Crystal & Symmetry & System & Method & E$_{vac}$ − E$_{CBM}$ [eV] \\
\hline
monoclinic Y$_2$O$_2$(O$_2$) & C2/m, #12 & (0 1 0) face, YO$_2$ termination above YO$_2$, from the bulk band edges & DFT (r2SCAN) & 0.4 \\